[DFT-r2SCAN] GeSi3C6 (Cm), +1.2% biaxial strain in the (010) plane: calculated energy band gap = 0.00 eV
[DFT-HSE06] HfTi3O8 (Cm): calculated energy band gap = 3.84 eV